First-principles data

the double perovskite La2MgIrO6 (11-3) surface (O-terminated, with 3 O beneath) was studied in r²SCAN, where its vertical relaxation of surface oxygen (negative towards the centre of the slab) equals -0.21 Å.
Within r²SCAN, the CuInSeS (101) surface [I212121, #24] (S-terminated, with In beneath, from the bulk band edges) is found to have an electron affinity χ of 5.13 eV.